Computed values

crystal	system	functional	remark	result
α-cristobalite SiO2(101) with 4.9 single silanols per nm²	reaction O-AlH2(NEtMe2)* + NH3 → O-AlH(NH2)(NEtMe2)* + H2 (co-reactant's ligand exchange; following O-H* + AlH3(NEtMe2) → O-AlH2(NEtMe2)* + H2; the grafted Al is bonded to one O of the surface), 1.63 nm² cell	rev-vdW-DF2//r2SCAN+rVV10	not checked against measurements	energy change on reactant adsorption (adsorbed minus separated) -0.72 eV; reaction energy with reactants and products at infinite separation -0.88 eV; reaction energy from separated reactants to separated products at the most favorable site found -0.93 eV; net energy change for adsorption plus surface reaction, starting from separated reactants and excluding product desorption -0.95 eV; energy of desorption of the volatile reaction product 0.07 eV
HCOOH* → HCO* + OH* on CO-precovered Mo(110) (7.1 CO/nm²)	slab cell with a surface area of 1.12 nm²	RPBE//rev-vdW-DF2	the layer rearranges into a higher form than its reference, and a lower one may exist	reverse barrier height, Eb,rev, from products at infinite separation on the surface 1.22 eV